Calculated properties

Q: What does r2SCAN+rVV10 give for C12H8N2O4S2 (C2/c)?
A: The quadrupole coupling size (S) is 41.6 MHz and the highest NQR line (S) is 22.9 MHz.